Simulation summary

ZB gallium arsenide (110) (12.1 Å thick layer) was studied in LAK, where its CBM depth below vacuum equals 3.83 eV. Measurements on it find an electron affinity of 4.07 eV (single crystal, (110) face, photoelectric threshold minus gap).

A neutral Nb$_{\mathrm{Ta}}$ center in W$_2$NbTaC$_4$ [P3m1] (vs. pure elements, 32 atoms/cell) was studied in AM05 (remark: doubtful: it includes the strain energy of another functional's geometry), where its energy of formation equals 0.22 eV.